Computed values

indium metal [I4/mmm, #139], cleavage along the (100) plane, body-centred tetragonal structure, cut between atomic planes 1.61 Å apart / r2SCAN+rVV10 on r2SCAN geometries (remark: not checked against measurements; in r2SCAN the structure is unstable, or nearly so, even before it's strained) / ideal work of separation to form two surfaces relaxed with (1×1) periodicity: 1.078 J/m² / unrelaxed cleavage energy (total for both faces): 1.128 J/m² / maximum traction under rigid separation (estimated at the r2SCAN peak-traction opening): 4.76 GPa
titanium monoaluminide [P4/mmm, #123], cleavage along the (001) plane, L10 structure, cut between atomic planes 2.03 Å apart, with Ti outermost on one side and Al on the other / PBEsol on rescaled r2SCAN geometries (remark: not checked against measurements; may be of another magnetic state) / ideal work of separation to form two surfaces relaxed with (1×1) periodicity: 4.61 J/m² / unrelaxed cleavage energy (total for both faces): 4.70 J/m² / maximum traction under rigid separation (estimated at the r2SCAN peak-traction opening): 23.7 GPa